Calculated properties

cubic ordered Cs0.5Rb0.5Au [Fm-3m] by HSE06 -> computed min. direct gap 1.83 eV
hexagonal magnesium polonide [P63mc] by HSEsol -> computed min. direct gap 1.82 eV, density 5.37 g/cm³, energy relative to competing phases -349 meV/atom; vs experimental value: MgPo (NiAs type, P63/mmc): density 6.7 g/cm³ (calculated from lattice parameters)
monoclinic K2VAsO5 [Pm] by HSE06 -> computed min. direct gap 2.13 eV
orthorhombic YCuS2 [Pnma] by HSE06 -> computed min. direct gap 2.75 eV